Task: estimate the LAK on r2SCAN geometries result for an O atom (bonded to 2 Ga; 3.99 Å from the defect) at an O vacancy with one H 3.9 Å away (charge -1; as H on metal; the missing O was bonded to 2 Ga and 2 Zn; the metals nearest to the vacant site are Ga at 1.4 Å, Ga at 1.7 Å, Ga at 2.1 Å, Ga at 3.0 Å and Ga at 3.6 Å) in non-crystalline Ga-Zn oxide of metal composition Ga:Zn = 5:1 (remark: such values missed their lab check; a learned potential made the glass; metals trap two of the electrons).
Answer: ¹⁷O quadrupolar coupling constant C_Q 5.47 MHz

Q: What does r²SCAN give for an O atom (bonded to 4 Zn; 3.37 Å from the defect) at an O vacancy holding one H (charge +1; as H on metal; the missing O was bonded to 1 Ga and 3 Zn; nearest metals Zn at 1.9 Å, Zn at 1.9 Å, Ga at 2.0 Å, Zn at 2.4 Å and Zn at 3.7 Å) in non-crystalline Ga-Zn oxide of metal composition Ga:Zn = 1:1 (remark: such values missed their lab check; a learned potential made the glass)?
A: The ¹⁷O quadrupolar coupling constant C_Q is -2.61 MHz and the electric-field-gradient (EFG) asymmetry η is 0.76.

Task: estimate the r²SCAN result for an O atom (bonded to 1 In and 3 Zn; 2.69 Å from the defect) at interstitial H (charge -1; as H on metal; nearest metals In at 1.9 Å, In at 2.1 Å, Zn at 2.7 Å, Zn at 2.9 Å and In at 3.1 Å) in amorphous In-Ga-Zn oxide (In:Ga:Zn = 5:1:6) (remark: such values missed their lab check; a learned potential made the glass; usually not the lowest form at this charge).
Answer: ¹⁷O quadrupolar coupling constant C_Q 1.78 MHz and electric-field-gradient (EFG) asymmetry η 0.78

Q: What does r²SCAN give for an O atom (bonded to 1 Ga and 3 Zn; 2.54 Å from the defect) at an O vacancy holding one H (charge +1; as H on metal; the missing O was bonded to 2 In and 2 Zn; nearest metals Zn at 1.9 Å, In at 2.0 Å, Zn at 2.3 Å, In at 2.4 Å and Ga at 3.4 Å) in amorphous InGaZnO4 (cooled at 3 K/ps) (remark: such values missed their lab check; a learned potential made the glass)?
A: The ¹⁷O quadrupolar coupling constant C_Q is -2.99 MHz and the electric-field-gradient (EFG) asymmetry η is 0.78.

Q: What does HSE06 on r2SCAN geometries give for an O atom (bonded to 1 In, 1 Ga and 1 Zn; 2.72 Å from the defect) at an O vacancy with one H 2.1 Å away (charge -1; as H on metal; the missing O was bonded to 3 In; the metals nearest to the vacant site are In at 1.8 Å, In at 2.1 Å, In at 2.5 Å, In at 3.7 Å and In at 3.7 Å) in amorphous 3:1:2 indium-gallium-zinc oxide (remark: such values missed their lab check; a learned potential made the glass; the structure isn't a minimum in HSE06; it may ionize in a larger cell; metals trap two of the electrons, and in HSE06 such forms are almost never as stable as charge +1)?
A: The ¹⁷O quadrupolar coupling constant C_Q is -5.33 MHz.

Task: estimate the HSE06 on r2SCAN geometries result for an O atom (bonded to 2 Ga and 1 Zn; to 2 Ga and 2 Zn without the defect; 3.95 Å from the defect) at interstitial H (charge -1; as a hydroxyl; nearest metals Ga at 2.5 Å, Ga at 2.5 Å, In at 2.6 Å, In at 2.7 Å and In at 2.8 Å) in amorphous 4:1:1 indium-gallium-zinc oxide (remark: such values missed their lab check; a learned potential made the glass; the structure isn't a minimum in HSE06; metals trap two of the electrons, and in HSE06 such forms are almost never as stable as charge +1; the sign means little, as η is near 1).
Answer: ¹⁷O quadrupolar coupling constant C_Q -4.71 MHz

Q: What does LAK on r2SCAN geometries give for an O atom (bonded to 3 Ga and 1 Zn; to 2 Ga and 1 Zn without the defect; 3.21 Å from the defect) at interstitial H (charge +1; as a hydroxyl; nearest metals Ga at 2.3 Å, Ga at 2.4 Å, Ga at 2.7 Å, Ga at 3.0 Å and Ga at 3.0 Å) in amorphous 1:4:1 indium-gallium-zinc oxide (remark: such values missed their lab check; a learned potential made the glass)?
A: The ¹⁷O quadrupolar coupling constant C_Q is -3.25 MHz.

Q: What does HSE06 on r2SCAN geometries give for an O atom (bonded to 4 Ga; 3.24 Å from the defect) at interstitial H (charge -1; as H on metal; nearest metals Ga at 1.5 Å, In at 2.3 Å, Ga at 3.2 Å, In at 3.3 Å and Ga at 3.3 Å) in amorphous In-Ga oxide (In:Ga = 1:1) (remark: such values missed their lab check; a learned potential made the glass; usually not the lowest form at this charge)?
A: The ¹⁷O quadrupolar coupling constant C_Q is 4.16 MHz.

Q: What does LAK on r2SCAN geometries give for an O atom (bonded to 1 In and 3 Ga; 3.71 Å from the defect) at interstitial H (charge -1; as H on metal; nearest metals Ga at 1.5 Å, Ga at 2.5 Å, Ga at 3.0 Å, Ga at 3.1 Å and Ga at 3.3 Å) in non-crystalline In-Ga oxide of metal composition In:Ga = 1:2 (remark: such values missed their lab check; a learned potential made the glass; usually not the lowest form at this charge)?
A: The ¹⁷O quadrupolar coupling constant C_Q is 1.30 MHz.

Q: What does HSE06 on r2SCAN geometries give for an O atom (bonded to 3 Ga; 3.21 Å from the defect) at interstitial H (charge +1; as a hydroxyl; nearest metals Ga at 2.4 Å, Ga at 2.7 Å, Ga at 3.1 Å, Ga at 3.3 Å and Ga at 3.3 Å) in a-Ga2O3 (remark: such values missed their lab check; a learned potential made the glass)?
A: The ¹⁷O quadrupolar coupling constant C_Q is 6.98 MHz.

Q: What does HSE06 on r2SCAN geometries give for an O atom (bonded to 3 In and 1 Zn; 3.88 Å from the defect) at an O vacancy (charge +2; the missing O was bonded to 2 In and 1 Zn; nearest metals In at 2.1 Å, Zn at 2.4 Å, In at 3.0 Å, Zn at 3.0 Å and In at 3.2 Å) in amorphous In-Zn oxide (In:Zn = 2:1) (remark: such values missed their lab check; a learned potential made the glass; includes a lasting rearrangement of the glass)?
A: The ¹⁷O quadrupolar coupling constant C_Q is 1.95 MHz.

Task: estimate the LAK on r2SCAN geometries result for an O atom (bonded to 1 Ga and 2 Zn at 1.82 to 2.00 Å) in non-crystalline Ga-Zn oxide of metal composition Ga:Zn = 1:2 (defect-free, quenched sample 7) (remark: such values missed their lab check; a learned potential made the glass).
Answer: ¹⁷O quadrupolar coupling constant C_Q 2.20 MHz

Q: What does HSE06 on r2SCAN geometries give for an O atom (bonded to 2 Ga and 1 Zn; to 2 Ga and 2 Zn without the defect; 3.12 Å from the defect) at an O vacancy holding one H (charge -1; as H on metal; the missing O was bonded to 1 In, 1 Ga and 2 Zn; nearest metals Ga at 1.7 Å, Zn at 1.9 Å, Zn at 1.9 Å, In at 2.6 Å and Ga at 3.2 Å) in amorphous 4:2:3 indium-gallium-zinc oxide (remark: such values missed their lab check; a learned potential made the glass; metals trap two of the electrons, and in HSE06 such forms are almost never as stable as charge +1)?
A: The ¹⁷O quadrupolar coupling constant C_Q is 2.70 MHz.

Q: What does r²SCAN give for an O atom (bonded to 4 In; 2.77 Å from the defect) at an O vacancy holding one H (charge +1; as H on metal; the missing O was bonded to 3 In and 1 Ga; nearest metals In at 2.0 Å, In at 2.1 Å, Ga at 2.1 Å, In at 2.7 Å and Ga at 3.7 Å) in amorphous In-Ga oxide (In:Ga = 3:1) (remark: such values missed their lab check; a learned potential made the glass)?
A: The ¹⁷O quadrupolar coupling constant C_Q is -2.74 MHz and the electric-field-gradient (EFG) asymmetry η is 0.37.

Task: estimate the LAK on r2SCAN geometries result for an O atom (bonded to 1 In and 2 Ga; 3.93 Å from the defect) at an O vacancy (charge +2; the missing O was bonded to 3 Ga; nearest metals Ga at 2.2 Å, Ga at 2.3 Å, Ga at 2.3 Å, Ga at 3.4 Å and In at 3.4 Å) in non-crystalline In-Ga oxide of metal composition In:Ga = 1:5 (remark: such values missed their lab check; a learned potential made the glass).
Answer: ¹⁷O quadrupolar coupling constant C_Q 4.44 MHz

Task: estimate the LAK on r2SCAN geometries result for an O atom (bonded to 4 Zn; to 5 Zn without the defect; 3.40 Å from the defect) at an O vacancy holding one H (charge +1; as H on metal; the missing O was bonded to 4 Zn; nearest metals Zn at 1.9 Å, Zn at 2.0 Å, Zn at 2.1 Å, Zn at 3.1 Å and Zn at 3.1 Å) in non-crystalline In-Zn oxide of metal composition In:Zn = 1:5 (remark: such values missed their lab check; a learned potential made the glass; the sign means little, as η is near 1).
Answer: ¹⁷O quadrupolar coupling constant C_Q -2.65 MHz

Q: What does r²SCAN give for an O atom (bonded to 2 In and 2 Ga; 2.55 Å from the defect) at an O vacancy holding one H (charge -1; as H on metal; the missing O was bonded to 2 In and 1 Ga; nearest metals Ga at 1.9 Å, In at 2.1 Å, In at 2.3 Å, In at 3.2 Å and Ga at 3.3 Å) in non-crystalline In-Ga oxide of metal composition In:Ga = 2:1 (remark: such values missed their lab check; a learned potential made the glass; metals trap two of the electrons, and in HSE06 such forms are almost never as stable as charge +1)?
A: The ¹⁷O quadrupolar coupling constant C_Q is -3.26 MHz and the electric-field-gradient (EFG) asymmetry η is 0.49.

Task: estimate the LAK on r2SCAN geometries result for an O atom (bonded to 1 In, 1 Ga and 1 Zn; 3.87 Å from the defect) at interstitial H (charge -1; as H on metal; nearest metals Zn at 1.6 Å, Ga at 2.2 Å, Ga at 2.6 Å, Ga at 3.0 Å and Zn at 3.1 Å) in amorphous 1:1:4 indium-gallium-zinc oxide (remark: such values missed their lab check; a learned potential made the glass; usually not the lowest form at this charge; includes a lasting rearrangement of the glass).
Answer: ¹⁷O quadrupolar coupling constant C_Q 4.08 MHz

Q: What does HSE06 on r2SCAN geometries give for an O atom (bonded to 1 Ga and 3 Zn; 3.00 Å from the defect) at an O vacancy with one H 3.1 Å away (charge -1; as H on metal; the missing O was bonded to 1 In, 1 Ga and 2 Zn; the metals nearest to the vacant site are In at 1.7 Å, In at 2.1 Å, Zn at 2.2 Å, Ga at 2.7 Å and Zn at 3.2 Å) in amorphous 1:1:2 indium-gallium-zinc oxide (remark: such values missed their lab check; a learned potential made the glass; metals trap two of the electrons, and in HSE06 such forms are almost never as stable as charge +1; includes a lasting rearrangement of the glass)?
A: The ¹⁷O quadrupolar coupling constant C_Q is 2.07 MHz.

Q: What does r2SCAN with semicore states give for an O atom (bonded to 1 In and 2 Ga at 1.84 to 2.20 Å) in amorphous 2:3:1 indium-gallium-zinc oxide (defect-free, quenched sample 8) (remark: such values missed their lab check; a learned potential made the glass)?
A: The ¹⁷O quadrupolar coupling constant C_Q is 6.12 MHz.

Q: What does LAK on r2SCAN geometries give for an O atom (bonded to 2 In and 2 Zn at 2.06 to 2.16 Å) in amorphous 2:1:3 indium-gallium-zinc oxide (defect-free, quenched sample 4) (remark: such values missed their lab check; a learned potential made the glass)?
A: The ¹⁷O quadrupolar coupling constant C_Q is 5.94 MHz.

Q: What does HSE06 on r2SCAN geometries give for an O atom (bonded to 2 In and 2 Zn; 2.77 Å from the defect) at interstitial H (charge +1; as a hydroxyl; nearest metals Zn at 2.4 Å, Zn at 2.5 Å, In at 2.7 Å, In at 2.7 Å and Zn at 3.0 Å) in non-crystalline In-Zn oxide of metal composition In:Zn = 1:2 (remark: such values missed their lab check; a learned potential made the glass)?
A: The ¹⁷O quadrupolar coupling constant C_Q is -3.86 MHz.

Q: What does r²SCAN give for an O atom (bonded to 1 In, 1 Ga and 1 Zn; 3.36 Å from the defect) at an O vacancy (charge +2; the missing O was bonded to 2 Ga and 1 Zn; nearest metals Ga at 1.6 Å, Ga at 2.0 Å, Zn at 2.4 Å, Ga at 3.3 Å and Zn at 3.3 Å) in amorphous 1:3:6 indium-gallium-zinc oxide (remark: such values missed their lab check; a learned potential made the glass; includes a lasting rearrangement of the glass)?
A: The ¹⁷O quadrupolar coupling constant C_Q is 4.05 MHz and the electric-field-gradient (EFG) asymmetry η is 0.17.

Q: What does r2SCAN with semicore states give for an O atom (bonded to 1 In, 2 Ga and 1 Zn at 1.88 to 2.25 Å) in amorphous 3:2:1 indium-gallium-zinc oxide (defect-free, quenched sample 5) (remark: such values missed their lab check; a learned potential made the glass)?
A: The ¹⁷O quadrupolar coupling constant C_Q is 3.72 MHz.